| Crystal | System | Theory | Remark | Result |
|---|---|---|---|---|
| adsorbed HF + adsorbed O → adsorbed OH + adsorbed F over Ir(111) | - | harmonic transition-state theory on rev-vdW-DF2 | this method missed its lab check on barriers | log10 of the forward rate coefficient in s⁻¹ per surface site at 200 °C, for unit coverages of the reactants 9.1; log10 of the forward rate coefficient in s⁻¹ per surface site at 300 °C, for unit coverages of the reactants 9.5; log10 of the forward rate coefficient in s⁻¹ per surface site at 400 °C, for unit coverages of the reactants 9.8 |
| decomposition of surface-bound CCO to surface-bound C2 and O on Rh(111) already carrying 7.9 O adatoms per nm² | 1.01 nm² surface supercell | harmonic transition-state theory on r2SCAN+rVV10//rev-vdW-DF2 | the same calculation in rev-vdW-DF2 missed its lab check on clean surfaces' barriers; the layer rearranges into a higher form than its reference, and a lower one may exist; the search may have missed a lower arrangement of the layer; the slab's lower magnetic state isn't used | log10(kf/s⁻¹) at 200 °C -24.3; log10(kf/s⁻¹) at 300 °C -18.0; log10(kf/s⁻¹) at 400 °C -13.6; 300 °C reverse rate constant per site at unit coverages, log10(k/s⁻¹) 4.7 |
| the reaction CH3O* → HCHO* + H* on Si-terminated NiSi2(111) | - | harmonic transition-state theory on r2SCAN+rVV10//rev-vdW-DF2 | the same calculation in rev-vdW-DF2 missed its lab check on barriers; the barrier may be too low, as DFT didn't follow the whole path | log10(kf/s⁻¹) at 200 °C -6.1; log10(kf/s⁻¹) at 300 °C -2.9; log10(kf/s⁻¹) at 400 °C -0.6; 300 °C reverse rate constant per site at unit coverages, log10(k/s⁻¹) 3.6 |
| *IrCl(CO) → *Ir(CO) + *Cl on the Al/Ir-terminated IrAl(110) facet | - | harmonic transition-state theory on optB88-vdW//rev-vdW-DF2 | the same calculation in rev-vdW-DF2 missed its lab check on barriers | log10(kf/s⁻¹) at 200 °C 7.4; log10(kf/s⁻¹) at 300 °C 8.3; log10(kf/s⁻¹) at 400 °C 9.0; 300 °C reverse rate constant per site at unit coverages, log10(k/s⁻¹) 10.8 |